First-principles data

rev-vdW-DF2//r2SCAN+rVV10 run on InMe2(OiPr) adsorbed on α-cristobalite SiO2(101) with 4.9 single silanols per nm², molecular adsorbate, areal density 0.61 nm⁻² (remark: the same calculation in r2SCAN+rVV10 missed its lab check; counts from the monomer, though the vapour can be largely dimers; at best metastable, as a reacted form is lower in r2SCAN+rVV10) finished: energy of adsorption, negative when adsorption is favorable = -1.51 eV